Simulation summary

## rosiaite-type CaSb2O6
G0W0@r²SCAN (with r²SCAN's spin-orbit coupling added) results
calculated smallest direct gap from G0W0 with spin-orbit coupling: 5.93 eV
calculated energy difference between the lowest direct and fundamental quasiparticle gaps (G₀W₀ including spin–orbit coupling): 0.33 eV

## orthorhombic CdVO3 (space group Pnma)
r²SCAN results
density: 5.23 g/cm^3
energy relative to competing phases: -2 meV per atom
cohesive energy (E_coh): 4.98 eV/atom

## GaAlP2 (space group I-42d)
DD-r²SCANH with spin-orbit coupling results
DD-r²SCANH direct–fundamental gap difference E_g,dir − E_g: 0.00 eV

## monoclinic Ba2Zn(PO4)2 (space group C2/m)
r²SCAN results
magnetic moment: 0.00 Bohr magnetons per atom

## In2GeSe (space group I-42d), temperature: 300, doping: 20
r²SCAN results
calculated band gap with SOC (negative for band overlap): 0.16 eV

## tetragonal ScFeGa5 (space group P4/mmm)
r²SCAN results
volume: 16.2 A^3/atom

## rhombohedral Li2ZrTeO6 (space group R3), neutral v_{O} center, O-rich growth conditions
HSE06 results
E_form: 2.93 eV

## tetragonal VPt8(110) surface (space group I4/mmm)
r²SCAN results
γ_surf: 1.87 J m⁻²

## orthorhombic AgCd2InS4 (space group Pmn21)
G0W0@r²SCAN (with r²SCAN's spin-orbit coupling added) results
calculated smallest direct gap from G0W0 with spin-orbit coupling: 1.97 eV
calculated energy difference between the lowest direct and fundamental quasiparticle gaps (G₀W₀ including spin–orbit coupling): 0.00 eV

## rhombohedral Sm2Co5Ga2 (space group R-3m)
r²SCAN results
volume: 15.4 A^3/atom

## orthorhombic Ca2BiVO6 (space group Cmc21)
HSE06 results
calculated minimum direct band gap: 4.13 eV
bandgap calculated with spin–orbit coupling (SOC): 3.98 eV

## Ti5In2O2 (space group Imma)
PBEsol results
volume: 15.4 A^3/atom